{"compound": "fluorite-type In2Pt", "method": "DFT-LDA", "electronic DOS in a window of about ±0.2 eV centered on the Fermi energy [states/eV per atom]": 0.367, "average Fermi velocity [10⁵ m/s]": 11.69}
{"compound": "β′-AgZn", "space_group": "Pm-3m", "system": "+1% uniaxial strain along [111], other dimensions held", "method": "PBE+D3", "electronic DOS in a window of about ±0.2 eV centered on the Fermi energy [states/eV per atom]": 0.251, "average Fermi velocity [10⁵ m/s]": 14.05}